{"compound": "Cl at the Σ9 symmetric tilt GB in bcc Mo with boundary plane (221) and tilt axis [1-10]", "system": "1.12 solutes per nm² of boundary", "method": "r²SCAN", "remark": "this method missed its lab check", "most negative segregation energy among the sites, from the most stable site in bulk Mo (negative = attractive) [eV]": -2.37}
{"compound": "single Au atom on pristine α-Al2O3(0001)", "method": "r2SCAN+rVV10", "remark": "this method missed its lab check on barriers", "lowest hopping diffusion barrier [eV]": 0.244}
{"compound": "charge-compensated La/Sc co-doped polar orthorhombic HfO2 (Pca2_1) with La on 3.12% and Sc on 3.12% of cation sites and vacancies on 1.56% of O sites", "system": "cell and ions relaxed to zero stress, single Hf30LaScO63 SQS cell, single-domain state, 1 along the long axis, 3 along P measured from the fluorite phase", "method": "r²SCAN", "remark": "not checked against measurements", "d33 piezoelectric coefficient [pm/V]": -1.7, "d31 piezoelectric coefficient [pm/V]": -3.3, "d32 piezoelectric coefficient [pm/V]": -2.4, "d15 piezoelectric coefficient [pm/V]": -3.5, "d24 piezoelectric coefficient [pm/V]": 5.9, "effective piezoelectric coefficient d33,f of a clamped film along c [pm/V]": -3.37}
{"compound": "two-dimensional GeS monolayer with the SnS-type lattice", "system": "at +2% biaxial strain, uniform polarization reversal at fixed lattice, at the transition state", "method": "r2SCAN+rVV10", "remark": "not checked against measurements", "shortest germanium–sulfur distance for 5-coordinate germanium [Å]": 2.32, "maximum Ge-S distance for Ge with 5 neighbors [Å]": 3.48}
{"compound": "single interstitial K atom in a-MgAl2O4", "system": "charge state +1, EF at midgap, averaged over the lowest-energy site of each cell", "method": "HSE06 on r2SCAN geometries", "remark": "not checked against measurements; a learned potential made the glass", "dissolution energy with respect to a free K atom [eV]": -2.02}
{"compound": "non-crystalline In–Ga–Zn oxide with [In]:[Ga]:[Zn] = 1:3:2", "system": "In atom (bonded to 5 O at 2.05 to 2.25 Å), pristine structure from quench run 5", "method": "LAK on r2SCAN geometries", "remark": "such values missed their lab check, which had only other elements; a learned potential made the glass; the sign means little, as η is near 1", "quadrupole coupling constant C_Q of ¹¹⁵In [MHz]": -248}
{"compound": "α-cristobalite SiO2(101) surface with 4.9 single silanol groups per nm²", "system": "band of the O-H stretch of weakly hydrogen-bonded OH bonded to Si (one mode per cell) at the reacting site after the step O-H* + HfCp(NMe2)3 → O-Hf(C5H5)(NMe2)2* + HNMe2, A_cell = 1.6 nm²", "method": "GGA-PBEsol", "remark": "not checked against measurements; the product may have lower forms", "infrared band strength per cell for out-of-plane polarisation [km/mol]": 0.1}
{"compound": "non-crystalline InGaZnO4", "system": "Ga atom (with a share of the trapped electrons; neighbours O at 1.89, 1.89 and 1.91 Å; nearest metal Zn at 2.40 Å; 2.42 Å from the defect) at an O vacancy holding one H (charge -1; as H on metal; the missing O was bonded to 2 Ga and 2 Zn; nearest metals Zn at 2.0 Å, Ga at 2.0 Å, Zn at 2.0 Å, Ga at 2.4 Å and Zn at 3.3 Å)", "method": "r²SCAN", "remark": "not checked against measurements; a learned potential made the glass; metals trap two of the electrons, and in HSE06 such forms are almost never as stable as charge +1; without the cell's charged background, about 0.2 eV higher per unit of positive charge; with the core hole its sign may differ", "initial-state Ga 1s binding energy relative to the average for gallium in the defect-free film [eV]": -0.08, "Ga 1s BE shift (initial state only, same atom, defective minus pristine) [eV]": -0.22}